Compound & Symmetry & Method & net magnetization [μB/atom] \\
\hline
tetragonal KZr$_2$Ga$_2$Te$_2$ & I4/mmm, tetragonal & r2SCAN & 0.00 \\